compound & space group & system & method & remark & result \\
\hline
amorphous InGaZnO4 (cooled at 3 K/ps) & - & In atom (bonded to 4 O and 1 H; to 5 O without the defect; 1.35 Å from the defect) at an O vacancy holding one H (charge -1; as H on metal; the missing O was bonded to 2 In, 1 Ga and 1 Zn; nearest metals In at 1.3 Å, In at 2.1 Å, Ga at 2.3 Å, Zn at 2.7 Å and Ga at 3.4 Å) & r2SCAN meta-GGA & not checked against measurements; a learned potential made the glass; metals trap two of the electrons, and in HSE06 such forms are almost never as stable as charge +1; without the cell's charged background, about 0.2 eV higher per unit of positive charge; with the core hole its sign may differ & In 1s binding energy shift in the initial-state approximation, relative to the In mean in the pristine film 0.18 eV; ΔE$_{B}$(In 1s, initial state) with respect to the same site in the defect-free cell 0.18 eV \\
gaseous S(OMe)2⁻ & - & doublet, anion of: dimethoxosulfur & ωB97X-D3(BJ) & - & net Hirshfeld charge on the S atom -0.17 e; Hirshfeld fragment charge of each methoxido ligand -0.42 e; net Hirshfeld spin population at the S site 0.64; Hirshfeld spin population on each methoxy ligand 0.18 \\
orthorhombic Hf0.5Zr0.5O2(100) on amorphous SiO2 & - & Zr atom (bonded to 6 O at 2.08 to 2.56 Å; 1.7 Å from the defect's centre; 6.3 Å into the orthorhombic Hf0.5Zr0.5O2 from the interface) at an O vacancy (charge -2; 5.7 Å into the orthorhombic Hf0.5Zr0.5O2 from the interface) in a stack & HSE06 ΔSCF & atoms' shifts narrowly missed their lab check; one small model of the interface; the alloy is an ordered stand-in & core-level Zr 3d binding-energy shift (relative to the mean line inside the orthorhombic Hf0.5Zr0.5O2 without the defect) -2.59 eV \\
zircon-type hafnium silicate & - & Ti substituting for Hf & DD-RSH-CAM & less sure for a partly filled d or f shell; this method missed its lab check & (1−/0) CTL above the VBM 4.27 eV; (1−/0) CTL below the CBM 4.60 eV; (2−/1−) CTL above the VBM 7.30 eV; (2−/1−) CTL below the CBM 1.57 eV \\
beta-gallium(III) oxide & C2/m, monoclinic & P substituting for O, charge 0, spin 1/2, on the O site with 3 Ga at a mean 1.91 Å, about Cs symmetry, nucleus: Ga with 6 O at 1.94 to 2.08 Å, 4.51 Å from the atom with the most spin, mean of 2 alike & r2SCAN on HSE06 geometries & this charge is never the stable one & ⁶⁹Ga quadrupole coupling constant 10.9 MHz; Voronoi spin population of the atom 0.003 electrons \\
o-hafnia & Pca2$_{1}$, orthorhombic & F substituting for O complexed with Ti substituting for Hf, lowest-energy configuration for each charge state & HSE06 hybrid DFT & its two charges lie on unlike sites or axes; not checked against measurements & (0/1+) CTL above the VBM 3.35 eV; pressure coefficient of ε(+1/0) − E$_{V}$ 16 meV/GPa; pressure derivative of the (+1/0) level depth below the conduction-band minimum -7 meV/GPa \\
ZrO$_{2}$ (polar orthorhombic Pca2₁) doped with Gd on 6.25% of the cation sublattice and charge-balanced by vacancies on 1.56% of O sites & - & biaxially strained (-3%) (001) film, one Zr$_{30}$Gd$_{2}$O$_{63}$ special quasi-random supercell, monodomain state, direction 1 the long axis and direction 3 the polar axis, with P measured from fluorite & r2SCAN+rVV10 & not checked against measurements; functionals disagree widely & effective d$_{33}$ of a film clamped by its substrate, along the film normal 0.48 pm/V \\
substrate-free ZrO$_{2}$ film 8 cation layers thick, cut parallel to the (110) plane of the monoclinic P21/c crystal & - & each surface carrying 1 added H$_{2}$O per 39 Å² & one-shot HSE06 on r2SCAN+rVV10 orbitals and geometries & this method missed its lab check; sensitive to the arrangement of H; the k-mesh can miss a band edge & IE from the bulk valence band edge (two-face mean) 7.61 eV \\
tetragonal molybdenum disilicide & I4/mmm, tetragonal & free-standing (110) slab, 1.81 nm thick,, 8 atomic layers thick, top surface covered by an ordered oxygen overlayer at 5.6 atoms nm⁻², T = 300 K, current ∥ [1$\bar{1}$0] & r2SCAN meta-GGA & not checked against measurements & ballistic conductance per unit width G/W 4.85 G₀/nm; conductance per unit cross-section in the ballistic limit 0.207 ×10¹⁵ S/m²; ballistic conductance per area normalized to the bulk value 1.84; σ/σ$_{bulk}$ (same constant τ) 0.995; G$_{bal}$/G$_{bal}$,clean along the same crystal direction 0.784 \\
ligand exchange [SnF(H$_{2}$O)$_{5}$]³⁺ + F⁻ → [SnF$_{2}$(H$_{2}$O)$_{4}$]²⁺ + H$_{2}$O in water & - & - & PBE0-D3(BJ)/SMD//B3LYP-D4 with 12 explicit outer waters & the same calculation in ωB97M-V/SMD missed its lab check; the method's mean absolute error on like measurements is 2.2 log units & log K for binding at 25 °C 7.6 \\
amorphous In-Ga oxide (In:Ga = 1:2) & - & O atom (bonded to 1 In and 2 Ga; 3.55 Å from the defect) at an O vacancy holding two H (charge +2; as one H on metal and a hydroxyl; the missing O was bonded to 4 Ga; nearest metals Ga at 1.8 Å, Ga at 2.0 Å, Ga at 2.2 Å, Ga at 2.2 Å and Ga at 3.3 Å) & r2SCAN meta-GGA & not checked against measurements; a learned potential made the glass; without the cell's charged background, about 0.2 eV higher per unit of positive charge; with the core hole its sign may differ & O 1s binding energy shift in the initial-state approximation, relative to the O mean in the pristine film 0.62 eV; ΔE$_{B}$(O 1s, initial state) with respect to the same site in the defect-free cell 0.47 eV \\
corundum (aluminum oxide) & - & Fe substituting for Al, lowest-energy configuration for each charge state & HSE06 hybrid DFT & not checked against measurements & defect relaxation volume for q = 0 4.2 Å3 \\
gas-phase ion-pair formation e⁻ + Ru(NMe2)2 → Ru(NMe2)⁺ + NMe2⁻ + e⁻ & - & - & ωB97M-V//ωB97X-D3(BJ) & not checked against measurements; a ground state's spin is unsure & thermochemical reaction threshold ΔE(0 K) 9.06 eV \\
gas-phase dissociation BCl(AsH3)⁻ (rearranged) → B(AsH3)⁻ (as loosely held pieces) + Cl & - & - & ωB97M-V//ωB97X-D3(BJ) & not checked against measurements & E$_{diss}$ at 0 K 7.36 eV \\
the second transition state in the aqueous cleavage of the In-As bond of In(OH)2(H2O)-AsH2 (a cluster model of InAs) by H2SO4 & - & 3 further explicit waters, etchant at 1 mol/L, its parts already together, a path on which the metal first binds the new group; at this point: 2 H transfers & B3LYP-D4/C-PCM & - & r(In–As_leaving) 2.581 Å; imaginary frequency magnitude 1014 cm^-1 \\
interface-adjacent O vacancy in the Al$_{2}$O$_{3}$/4H-SiC(0001) heterostructure & - & 5.9 Å into the amorphous Al2O3 from interface 1, the Si face, (0001), of 4H-SiC against Al2O3, at a site bonded to 3 Al, Fermi level at the VBM of 4H-SiC, against O2 molecules & HSE06 hybrid DFT & one site in one model; includes a wider rearrangement of the stack; not converged with the cell's size; a lower structure may be missing; not checked against measurements & ΔE$_{f}$, charge state +2 1.94 eV \\